DFT results

Within r²SCAN, AlRe$_6$Si$_5$Zr$_6$ (P-62m) is found to have a crystal density of 10.44 g/cm³, an E$_{hull}$ (compound itself excluded from the hull) of 29 meV atom⁻¹, a cohesion energy of 6.66 eV atom⁻¹ and a DOS at the Fermi level of 0.41 per eV per atom.
TiV11B8C4 (Cmmm) was studied in r²SCAN, where its crystal density equals 5.57 g/cm³, its E$_{hull}$ (compound itself excluded from the hull) equals 67 meV atom⁻¹, its cohesion energy equals 6.45 eV atom⁻¹ and its DOS at the Fermi level equals 0.61 per eV per atom.
Within r²SCAN, OTi$_3$W (Pm-3m) is found to have a crystal density of 8.20 g/cm³, an E$_{hull}$ (compound itself excluded from the hull) of 167 meV atom⁻¹, a cohesion energy of 6.04 eV atom⁻¹ and a DOS at the Fermi level of 1.04 per eV per atom.
Experiment gives BLuO3 (phase not stated) a density of 6.9 g/cm³. Within r²SCAN, BLuO$_3$ (P6$_3$/m) is found to have a crystal density of 7.63 g/cm³, an E$_{hull}$ (compound itself excluded from the hull) of 182 meV atom⁻¹ and a cohesion energy of 6.96 eV atom⁻¹.